Calculated properties

Q: What does r2SCAN+rVV10 give for Sn4SI6 in C2/m?
A: The band gap pressure coefficient is -48.0 meV/GPa, the calculated bandgap volume deformation potential αV is 0.97 eV, the calculated slope of the minimum direct gap vs. ln(V/V0) is 2.02 eV and the bulk modulus under hydrostatic loading is 20.1 GPa.